Simulation summary

rhombohedral CoRuSi4 in R-3m, under an applied pressure of 10 GPa by r2SCAN => density of states within about 0.4 eV of the Fermi level 0.346 states/eV per atom
orthorhombic Cu2GeTe3 in Imm2, under an applied pressure of 2 GPa by HSE06 => density of states within about 0.2 eV of the Fermi level 0.059 states/eV per atom